Simulation summary

formula  case  functional  remark  quadrupole coupling C_Q of ¹⁷O [MHz]
amorphous InGaZnO4 cooled from the melt at 270 K/ps  O atom (bonded to 3 In and 1 Ga at 1.95 to 2.20 Å), defect-free, quenched sample 1  LAK on r²SCAN geometries  such values missed their lab check; a learned potential made the glass  1.17